First-principles data

r²SCAN on r²SCAN+rVV10 geometries gives reacted GeH4 (split into GeH (on Ta) and 3 × H (on Ta)) on clean (110) surface of tantalum (adsorbate coverage of 0.81 per nm²) (remark: other products may be lower) a work function after adsorption of 4.83 eV.